Simulation summary

With r2SCAN+rVV10, we obtain for the reaction Si-C + H2S → Si-SH + H-C of one molecule with one Si-C bond in hydrogenated amorphous silicon carbide (a-SiC:H, 42 at.% H, Si$_{40}$C$_{44}$H$_{60}$ cell) (at one 1.86 Å bond picked as typical, with the attacked Si bonded to 1 H and 3 C, and the leaving C to 4 Si at angles of 95°, 104° and 109° to the bond, at the transition state) (remark: the glass is a bond-switching model) an imaginary wavenumber with the rest of the glass held still of 1026 cm-1, a distance from the attacked Si to the leaving C of 2.28 Å, a distance from the attacked Si to the molecule's S of 2.36 Å, a distance from the molecule's S to the transferred H of 1.56 Å and a distance from the leaving C to the transferred H of 1.62 Å.
With r2SCAN+rVV10, we obtain for the reaction Ge-Se + HCl → Ge-Cl + H-Se of one molecule with one Ge-Se bond in GeSe$_{2}$ in the amorphous state (in the transition-state structure for one 2.5 Å bond of the attacked GeSe3 unit, selected for a low-energy TS, the leaving Se bridging 2 Ge at an angle of 93°) (remark: a learned potential made the glass) an imaginary wavenumber with the rest of the glass held still of 41 cm-1, a distance from the attacked Ge to the leaving Se of 3.29 Å, a distance from the attacked Ge to the molecule's Cl of 2.95 Å, a distance from the molecule's Cl to the transferred H of 1.42 Å and a distance from the leaving Se to the transferred H of 1.92 Å.
With r2SCAN+rVV10, we obtain for the reaction Si-O + H2 → Si-H + H-O of one molecule with one Si-O bond in amorphous SiO2 of ordinary density, built by bond switching (at one 1.6 Å bond picked as typical, with the attacked Si bonded to 4 O, and the leaving O to 2 Si at an angle of 147° to the bond, at the transition state) (remark: the glass is a bond-switching model) an imaginary wavenumber with the rest of the glass held still of 876 cm-1, a distance from the attacked Si to the leaving O of 1.81 Å, a distance from the attacked Si to the molecule's attacking H of 1.60 Å, a distance from the molecule's attacking H to the transferred H of 1.18 Å and a distance from the leaving O to the transferred H of 1.11 Å.
Calculations on the reaction Y-O + H2 → Y-H + H-O of one molecule with one Y-O bond in amorphous Y2O3 (at one 2.28 Å bond picked for a low product, with the attacked Y bonded to 6 O, and the leaving O to 4 Y at angles of 89°, 100° and 134° to the bond, at the transition state) with r2SCAN+rVV10 (remark: a learned potential made the glass; other bonds change too; the attacked bond doesn't fully break) yield an imaginary wavenumber with the rest of the glass held still of 611 cm-1, a distance from the attacked Y to the leaving O of 2.39 Å, a distance from the attacked Y to the molecule's attacking H of 2.32 Å, a distance from the molecule's attacking H to the transferred H of 0.95 Å and a distance from the leaving O to the transferred H of 1.33 Å.
With r2SCAN+rVV10, we obtain for the reaction Si-O + HF → Si-F + H-O of one molecule with one Si-O bond in Na$_{2}$Si$_{2}$O$_{5}$ in the amorphous state (at the TS for cleavage of one typical Si–O bond (length 1.61 Å, Si–O–Si angle 162°, Si center bound to 4 O, departing O to 2 Si)) (remark: a learned potential made the glass; other bonds change too; leaves out any barrier to the bond's final parting; a higher saddle may lie on the way) an imaginary wavenumber with the rest of the glass held still of 123 cm-1, a distance from the attacked Si to the leaving O of 1.75 Å, a distance from the attacked Si to the molecule's F of 2.00 Å, a distance from the molecule's F to the transferred H of 1.42 Å and a distance from the leaving O to the transferred H of 1.04 Å.
With r2SCAN+rVV10, we obtain for the reaction Si-O + NH3 → Si-NH2 + H-O of one molecule with one Si-O bond in amorphous Zn2SiO4 (at one 1.63 Å bond picked as typical, with the attacked Si bonded to 4 O, and the leaving O to 1 Si and 2 Zn at angles of 124° and 129° to the bond, at the transition state) (remark: a learned potential made the glass; other bonds change too; the attacked bond doesn't fully break) an imaginary wavenumber with the rest of the glass held still of 179 cm-1, a distance from the attacked Si to the leaving O of 1.78 Å, a distance from the attacked Si to the molecule's N of 2.27 Å, a distance from the molecule's N to the transferred H of 1.58 Å and a distance from the leaving O to the transferred H of 1.03 Å.
Calculations on the reaction Si-CH3 + H2S → Si-SH + CH4 of one molecule with one Si-CH3 bond in amorphous organosilicate dielectric (SiCOH) averaging 0.33 methyl groups per silicon atom (simulated as Si$_{30}$C$_{10}$O$_{55}$H$_{30}$) (transition state for one representative 1.84 Å Si–C bond, attacked Si coordinated by 3 O and 1 C, leaving C by 3 H and 1 Si at 107°, 113° and 114° to that bond) with r2SCAN+rVV10 (remark: the glass is a bond-switching model) yield an imaginary wavenumber with the rest of the glass held still of 517 cm-1, a distance from the attacked Si to the leaving C of 2.10 Å, a distance from the attacked Si to the molecule's S of 2.48 Å, a distance from the molecule's S to the transferred H of 1.84 Å and a distance from the leaving C to the transferred H of 1.24 Å.
With r2SCAN+rVV10, we obtain for the reaction Ge-Se + NH3 → Ge-NH2 + H-Se of one molecule with one Ge-Se bond in GeSe in the amorphous state (in the transition-state structure for one 2.5 Å bond of the attacked GeSe2 unit, selected for a low-energy TS, the leaving Se bridging 2 Ge at an angle of 93°) (remark: a learned potential made the glass; the attacked bond doesn't fully break) an imaginary wavenumber with the rest of the glass held still of 331 cm-1, a distance from the attacked Ge to the leaving Se of 2.85 Å, a distance from the attacked Ge to the molecule's N of 1.87 Å, a distance from the molecule's N to the transferred H of 1.85 Å and a distance from the leaving Se to the transferred H of 1.54 Å.